DFT results

- amorphous In-Ga oxide (In:Ga = 3:1), O atom (neighbours Ga at 1.97 Å (which has 5 O), In at 2.24 Å (4 O), In at 2.24 Å (6 O), In at 2.28 Å (5 O); 2.61 Å from the defect) at an O vacancy (charge 0; the missing O was bonded to 3 In and 1 Ga; nearest metals In at 1.7 Å, In at 2.0 Å, Ga at 2.4 Å, In at 2.7 Å and In at 3.6 Å): r2SCAN meta-GGA (remark: such values missed their lab check; a learned potential made the glass) quadrupole coupling C_Q of ¹⁷O -1.32 MHz, field-gradient asymmetry η 0.88
- amorphous 3:2:1 indium-gallium-zinc oxide, O atom (bonded to 2 In and 1 Ga; 2.56 Å from the defect) at an O vacancy (charge +2; the missing O was bonded to 1 In, 2 Ga and 1 Zn; nearest metals Zn at 2.4 Å, Ga at 2.5 Å, In at 2.8 Å, Ga at 2.9 Å and Ga at 3.5 Å): HSE06 on r2SCAN geometries (remark: such values missed their lab check; a learned potential made the glass) quadrupole coupling C_Q of ¹⁷O 5.87 MHz